At the rev-vdW-DF2 on r2SCAN+rVV10 geometries level, one H2S molecule on free-standing monolayer h-BN with a triangular nine-atom hole (six B and three N) whose 9 rim atoms each carry one H (remark: r2SCAN+rVV10 missed its lab check on the few such cases measured) shows an E(physisorbed system) − E(clean surface) − E(free adsorbate) of -0.330 eV.
According to rev-vdW-DF2 on r2SCAN+rVV10 geometries, a free-standing graphene sheet with a six-atom vacancy (one ring), N substituted at its 6 edge sites and one CO molecule on top (remark: r2SCAN+rVV10 missed its lab check on the few such cases measured) has an E(physisorbed system) − E(clean surface) − E(free adsorbate) of -0.199 eV.
According to RPBE//r2SCAN+rVV10, the reaction InCH3(g) → InCH3* (adsorption of a growth species) on clean GaN(10-10) surface (1.32 nm² cell) (remark: not checked against measurements) has an energy of adsorption (negative when energetically favourable) of -1.44 eV.
At the r2SCAN+rVV10 level, AlMe3 adsorbed on α-quartz SiO2(10-10) with 7.6 vicinal silanols per nm² (coverage 0.76 per nm², intact) (remark: this method missed its lab check) shows an E_ads (vs. ½ Al2Me6) of -0.59 eV.
According to ωB97M-V//r2SCAN+rVV10, AlMe3 adsorbed on Si(100)-(2×1), with one NH2 and one H on each dimer, and every NH2 on the same side of the row (coverage 0.85 per nm², intact) (remark: not checked against measurements) has an E_ads (vs. ½ Al2Me6) of -0.90 eV.